First-principles data

MgScGa (space group P31m, trigonal), Cd-for-Ga substitution (next to 6 Mg and 3 Sc), on 1 of 9 sublattice sites by DFT (PBEsol) => density of states within about 0.4 eV of the Fermi level 0.422 states/eV per atom
purple plague (AuAl2) (space group Fm-3m, cubic), Si-for-Al substitution, on 1 of 16 sublattice sites by DFT-LDA => density of states within about 0.4 eV of the Fermi level 0.276 states/eV per atom